At the r2SCAN meta-GGA level, langasite-type Ba3Ga2Ge4O14 shows a bandgap pressure coefficient αP of 45.5 meV/GPa, a calculated bandgap volume deformation potential αV of -5.05 eV, a calculated dE_g^dir/d ln V of -5.00 eV and a bulk modulus of elasticity of 111 GPa.
According to r2SCAN meta-GGA, Ba2RuIrO6 in R-3m has a bandgap pressure coefficient αP of -32.3 meV/GPa, a calculated bandgap volume deformation potential αV of 3.86 eV, a calculated dE_g^dir/d ln V of 0.73 eV, a volume dependence of the magnetic moment, ∂ln m/∂ln V of 1.19 and a bulk modulus of elasticity of 119 GPa.